Task: estimate the r2SCAN on r2SCAN+rVV10 geometries result for one triplet O2 molecule in Hf2Si2O5N2 (amorphous) (remark: not checked against measurements; a learned potential made the glass; the search can miss sites where the gas takes an electron or reacts; in some cells the gas is partly an ion, which semilocal DFT favours, or some of the gas's spin passes to the glass).
Answer: E(host + gas) − E(host) − E(free gas) at the most stable site (median of 5 cells) 0.33 eV